Calculated properties

Crystal & Space group & Case & Functional & Remark & Frequency of the lowest Γ-point optical mode (negative values denote imaginary frequencies) [cm^-1] \\
\hline
BST 50/50 & P4mm & +2.4% uniaxial strain parallel to [100] & rigid-ion Morse (force field) & - & 113.9 \\
Si2GeSn & P-4m2 & +2.4% (001) biaxial strain & DFT (LDA) & - & 78.42 \\
Na2AuAgZn2 & P-6m2 & - & SevenNet-l3i5 (machine-learned potential) & doubtful: it relaxed to a cell whose proportions differ from the given one's by over 8% & 47.26 \\
dhcp gold & - & - & DFT (PBEsol) & - & 28.79 \\
AlGaS3 & Cm & - & MACE-MPA-0 (machine-learned potential) & - & 44.82 \\
hexagonal iron monoselenide & - & - & DFT (PBE) & - & 94.34 \\
iridium(IV) oxide & P42/mnm & +1% uniaxial strain parallel to [001] & PET-OMAD-S (machine-learned potential) & - & 168.1 \\
lithium indium ditelluride & R3m & - & DFT (PBE) & - & 34.77 \\
WC-type tungsten mononitride & - & +3.6% uniaxial strain parallel to [1-100] & DFT (LDA) & - & 447.8 \\
Mg4SSe3 & R3m & - & DFT (PBE) & - & 42.93 \\
CoLiF4 & P21/c & -2% uniaxial strain parallel to [100] & DFT (PBE) & not the ground state & 68.46 \\
W2Ta & Fmmm & +1.5% (001) biaxial strain & SevenNet-0 (machine-learned potential) & - & 62.18 \\